Simulation summary

crystal  functional  shortest interfacial Al–Co bond, adsorbate Al to surface Co [Å]  shortest aluminum-aluminum bond from adsorbate to surface [Å]  shortest interfacial N–Al bond, adsorbate N to surface Al [Å]  adsorbate Al–N bond length [Å]  adsorbate C–N bond length [Å]  adsorbate Al–F bond length [Å]
Al(N(CH3)2)F(ads) on CoAl(110) (Al/Co-terminated)  rev-vdW-DF2  2.45  2.66  2.07  1.93  1.48  1.68